Simulation summary

crystal & symmetry & case & method & r2SCAN direction-averaged lattice thermal conductivity κ_L at 300 K [W m⁻¹ K⁻¹] & lowest directional κ_L at 300 K (r2SCAN, phonon BTE) [W m⁻¹ K⁻¹] & r2SCAN Boltzmann-transport lattice thermal conductivity anisotropy (highest/lowest direction) at 300 K & average relative linewidth ⟨Γ/ω⟩ at 300 K from the r2SCAN phonon Boltzmann equation [%] & fraction of the phonon thermal conductivity carried by interband tunneling at 300 K (r2SCAN BTE) [%] \\
\hline
Mg2CdZn2Te5 & C2 & temperature: 300 & Boltzmann equation in r2SCAN & 6.4 & 6.20 & 1.07 & 1.08 & 1.14 \\
La6BO6N3 & Cmc21 & temperature: 300 & Boltzmann equation in r2SCAN & 2.08 & 1.68 & 1.55 & 4.20 & 26.89 \\